{"formula": "C18H13Br", "sg": "P-1, No. 2", "xc": "r2SCAN+rVV10 shifted to the HSE06 gap", "onset of direct absorption at 1 per μm [eV]": 4.13, "calculated onset above band gap [eV]": 0.02, "onset of direct absorption at 10 per μm [eV]": 4.31, "direct absorption at 589 nm [per μm]": 0.00, "efficiency of an ideal solar cell 0.5 μm thick by direct absorption [%]": 0.0}
{"formula": "KLiMgBr4 (potassium lithium magnesium bromide)", "sg": "P21/m, No. 11", "xc": "r2SCAN+rVV10 shifted to the HSE06 gap", "onset of direct absorption at 1 per μm [eV]": 5.35, "calculated onset above band gap [eV]": 0.16, "onset of direct absorption at 10 per μm [eV]": 6.29, "direct absorption at 589 nm [per μm]": 0.00, "efficiency of an ideal solar cell 0.5 μm thick by direct absorption [%]": 0.0}
{"formula": "Ra2NpCmO6", "sg": "C2/m, No. 12", "xc": "r2SCAN shifted to the HSE06 gap", "onset of direct absorption at 1 per μm [eV]": 3.21, "calculated onset above band gap [eV]": 0.16, "onset of direct absorption at 10 per μm [eV]": 4.50, "direct absorption at 589 nm [per μm]": 0.00, "efficiency of an ideal solar cell 0.5 μm thick by direct absorption [%]": 1.8}
{"formula": "Mg4CoO5", "sg": "P-1", "xc": "r2SCAN+U shifted to the HSE06 gap", "onset of direct absorption at 1 per μm [eV]": 4.48, "calculated onset above band gap [eV]": 0.01, "onset of direct absorption at 10 per μm [eV]": 6.47, "direct absorption at 589 nm [per μm]": 0.00, "efficiency of an ideal solar cell 0.5 μm thick by direct absorption [%]": 0.0}
{"formula": "Gd2CuO4 (gadolinium copper oxide)", "sg": "Cmce, No. 64", "xc": "r2SCAN shifted to the HSE06 gap", "onset of direct absorption at 1 per μm [eV]": 3.24, "calculated onset above band gap [eV]": 0.62, "onset of direct absorption at 10 per μm [eV]": 3.28, "direct absorption at 589 nm [per μm]": 0.00, "efficiency of an ideal solar cell 0.5 μm thick by direct absorption [%]": 2.1}
{"formula": "Cs2NaLi2I5 (cesium sodium lithium iodide)", "sg": "C2/m, No. 12", "xc": "r2SCAN shifted to the HSE06 gap + SOC", "onset of direct absorption at 1 per μm [eV]": 4.80, "calculated onset above band gap [eV]": 0.09, "onset of direct absorption at 10 per μm [eV]": 5.68, "direct absorption at 589 nm [per μm]": 0.00, "efficiency of an ideal solar cell 0.5 μm thick by direct absorption [%]": 0.0}
{"formula": "Li2AcBS4", "sg": "I-42m, No. 121", "xc": "r2SCAN shifted to the HSE06 gap", "onset of direct absorption at 1 per μm [eV]": 4.04, "calculated onset above band gap [eV]": 1.20, "onset of direct absorption at 10 per μm [eV]": 4.40, "direct absorption at 589 nm [per μm]": 0.00, "efficiency of an ideal solar cell 0.5 μm thick by direct absorption [%]": 0.3}
{"formula": "YMgO(BO3)", "sg": "Pnma", "xc": "r2SCAN shifted to the HSE06 gap", "onset of direct absorption at 1 per μm [eV]": 6.41, "calculated onset above band gap [eV]": 0.28, "onset of direct absorption at 10 per μm [eV]": 7.56, "direct absorption at 589 nm [per μm]": 0.00, "efficiency of an ideal solar cell 0.5 μm thick by direct absorption [%]": 0.0}
{"formula": "NaZnZr2F11", "sg": "C2/m", "xc": "r2SCAN shifted to the HSE06 gap", "onset of direct absorption at 1 per μm [eV]": 8.51, "calculated onset above band gap [eV]": 0.29, "onset of direct absorption at 10 per μm [eV]": 9.36, "direct absorption at 589 nm [per μm]": 0.00, "efficiency of an ideal solar cell 0.5 μm thick by direct absorption [%]": 0.0}
{"formula": "K4GeO3(NH2)2", "sg": "P21/c, No. 14", "xc": "r2SCAN shifted to the HSE06 gap", "onset of direct absorption at 1 per μm [eV]": 4.13, "calculated onset above band gap [eV]": 0.09, "onset of direct absorption at 10 per μm [eV]": 6.03, "direct absorption at 589 nm [per μm]": 0.00, "efficiency of an ideal solar cell 0.5 μm thick by direct absorption [%]": 0.0}
{"formula": "Na3YSc2S6 (sodium yttrium scandium sulfide)", "sg": "C2/m, No. 12", "xc": "r2SCAN shifted to the HSE06 gap", "onset of direct absorption at 1 per μm [eV]": 3.73, "calculated onset above band gap [eV]": 0.82, "onset of direct absorption at 10 per μm [eV]": 3.82, "direct absorption at 589 nm [per μm]": 0.00, "efficiency of an ideal solar cell 0.5 μm thick by direct absorption [%]": 0.5}
{"formula": "Tl2ReF6 (thallium rhenium fluoride)", "sg": "P-3m1, No. 164", "xc": "r2SCAN shifted to the HSE06 gap", "onset of direct absorption at 1 per μm [eV]": 4.12, "calculated onset above band gap [eV]": 0.08, "onset of direct absorption at 10 per μm [eV]": 6.65, "direct absorption at 589 nm [per μm]": 0.00, "efficiency of an ideal solar cell 0.5 μm thick by direct absorption [%]": 0.0}
{"formula": "CsFe(CO3)2", "sg": "R-3", "xc": "r2SCAN+U shifted to the HSE06 gap", "onset of direct absorption at 1 per μm [eV]": 3.61, "calculated onset above band gap [eV]": 0.09, "onset of direct absorption at 10 per μm [eV]": 3.73, "direct absorption at 589 nm [per μm]": 0.00, "efficiency of an ideal solar cell 0.5 μm thick by direct absorption [%]": 0.8}
{"formula": "C14H22O4", "sg": "P21, No. 4", "xc": "r2SCAN+rVV10 shifted to the HSE06 gap", "onset of direct absorption at 1 per μm [eV]": 7.39, "calculated onset above band gap [eV]": 0.13, "onset of direct absorption at 10 per μm [eV]": 8.65, "direct absorption at 589 nm [per μm]": 0.00, "efficiency of an ideal solar cell 0.5 μm thick by direct absorption [%]": 0.0}
{"formula": "MnSn3Br8", "sg": "R-3m", "xc": "r2SCAN+U+rVV10 shifted to the HSE06 gap", "onset of direct absorption at 1 per μm [eV]": 3.17, "calculated onset above band gap [eV]": 0.16, "onset of direct absorption at 10 per μm [eV]": 3.66, "direct absorption at 589 nm [per μm]": 0.00, "efficiency of an ideal solar cell 0.5 μm thick by direct absorption [%]": 2.9}
{"formula": "YSbI6", "sg": "C2", "xc": "r2SCAN+rVV10 shifted to the HSE06 gap", "onset of direct absorption at 1 per μm [eV]": 3.12, "calculated onset above band gap [eV]": 0.10, "onset of direct absorption at 10 per μm [eV]": 3.23, "direct absorption at 589 nm [per μm]": 0.00, "efficiency of an ideal solar cell 0.5 μm thick by direct absorption [%]": 3.1}